With DFT (LDA), we obtain for Hf10ZrTiSn4Ge2 (space group Imm2) (remark: doubtful: it includes the strain energy of another functional's geometry) a ΔH$_{mix}$ relative to Hf$_{5}$ZrSn$_{2}$Ge (Amm2) and Hf$_{5}$TiSn$_{2}$Ge (Amm2) of 2.894 meV/atom.